Computed values

- AlH3(N(CH3)3) on RhAl(110) terminated by both Al and Rh: detailed balance with unit sticking on rev-vdW-DF2 (remark: this method missed its lab check on binding energies) log10 of the desorption rate constant in s⁻¹ at 200 °C -16.0, log10 of the desorption rate constant in s⁻¹ at 300 °C -10.3, log10 of the desorption rate constant in s⁻¹ at 400 °C -6.3
- CH3C(CH2)OH/Ru(10-15): detailed balance with unit sticking on rev-vdW-DF2 (remark: this method missed its lab check on binding energies) log10 of the desorption rate constant in s⁻¹ at 200 °C -2.5, log10 of the desorption rate constant in s⁻¹ at 300 °C 0.9, log10 of the desorption rate constant in s⁻¹ at 400 °C 3.4
- adsorbate cyclo[CH(SiI3)CHCHCHCH] on a CoSi(100) slab with Co and Si both in the terminating layer: detailed balance with unit sticking on optB88-vdW//rev-vdW-DF2 (remark: the same calculation in rev-vdW-DF2 missed its lab check on binding energies) log10 of the desorption rate constant in s⁻¹ at 200 °C -4.4, log10 of the desorption rate constant in s⁻¹ at 300 °C -0.3, log10 of the desorption rate constant in s⁻¹ at 400 °C 2.6
- O3 adsorbed on Cu(111): detailed balance with unit sticking on optB88-vdW//rev-vdW-DF2 (remark: the same calculation in rev-vdW-DF2 missed its lab check on binding energies; some starts fell apart, so it may be short-lived) log10 of the desorption rate constant in s⁻¹ at 200 °C -9.8, log10 of the desorption rate constant in s⁻¹ at 300 °C -5.2, log10 of the desorption rate constant in s⁻¹ at 400 °C -2.0
- adsorbed CH2CHCHCH2 on Si-terminated tetragonal MoSi2(112): detailed balance with unit sticking on optB88-vdW//rev-vdW-DF2 (remark: the same calculation in rev-vdW-DF2 missed its lab check on binding energies) log10 of the desorption rate constant in s⁻¹ at 200 °C -5.1, log10 of the desorption rate constant in s⁻¹ at 300 °C -1.1, log10 of the desorption rate constant in s⁻¹ at 400 °C 1.8
- cyclo[CH2CH2CH2CH2CH2CH2CH2CH2] adsorbed on Rh(111): detailed balance with unit sticking on r2SCAN+rVV10//rev-vdW-DF2 (remark: the same calculation in rev-vdW-DF2 missed its lab check on binding energies; the slab's lower magnetic state isn't used) log10 of the desorption rate constant in s⁻¹ at 200 °C 4.5, log10 of the desorption rate constant in s⁻¹ at 300 °C 6.6, log10 of the desorption rate constant in s⁻¹ at 400 °C 8.0
- CH3F/W(110): detailed balance with unit sticking on r2SCAN+rVV10//rev-vdW-DF2 (remark: the same calculation in rev-vdW-DF2 missed its lab check on binding energies) log10 of the desorption rate constant in s⁻¹ at 200 °C 10.5, log10 of the desorption rate constant in s⁻¹ at 300 °C 11.1, log10 of the desorption rate constant in s⁻¹ at 400 °C 11.6
- Si3H8 adsorbed on Si/Ti-terminated Ti5Si3(0001): detailed balance with unit sticking on optB88-vdW//rev-vdW-DF2 (remark: the same calculation in rev-vdW-DF2 missed its lab check on binding energies; the program warned about an electronic state) log10 of the desorption rate constant in s⁻¹ at 200 °C -8.5, log10 of the desorption rate constant in s⁻¹ at 300 °C -3.9, log10 of the desorption rate constant in s⁻¹ at 400 °C -0.7